DFT results

CuPt-ordered Ga0.5Al0.5As, -2.25% uniaxial deformation along [0001], cell otherwise fixed | HSE03 | computed minimum vertical band gap: 1.579 eV
Pb2ZrTiO6 (Pmm2), -1.5% uniaxial strain along [010] | GGA-PBEsol | computed band gap E_g: 2.3 eV
ZrGeO4 (I41/a), uniaxial strain ε = +0.75% along [001] | GGA-PBE | computed minimum vertical band gap: 4.022 eV
Al3PAsSb (P3m1) | mBJ | computed band gap E_g: 1.1 eV